[r2SCAN+D3(BJ)] AlGaSnI6 (R3), -0.5% uniaxial strain along [1-100]: mean transverse strain = 0.123 %
[r²SCAN] rhombohedral Hf₂CrMn₃ (R3̄m), -1.5% axial strain in the [11̄00] direction (remark: doubtful): mean transverse strain = 0.166 %
[HSE06] WMoO6 (R3m), -1% uniaxial strain along [0001]: mean transverse strain = 0.296 %
[r²SCAN] rhombohedral Zr₃N₂ (R3̄m), -2.4% axial strain in the [11̄00] direction: mean transverse strain = 0.605 %